DFT results

At the PBEsol ΔSCF on r2SCAN+rVV10 geometries level, a surface Mo atom (bonded to 10 Mo, and to Cl of the adsorbate; level with the adsorbate-free surface's top heavy atom; one of 6 alike) beside reacted Cl2 (split into 2 × Cl (on Mo)) on pristine Mo(110) (at a coverage of 0.89/nm²) (remark: other products may be lower) shows a binding energy of the Mo 3d5/2 photoemission line (zero at the Fermi level, calibrated using one measured line) of 227.73 eV and a Mo 3d5/2 BE shift from the substrate signal of -0.16 eV.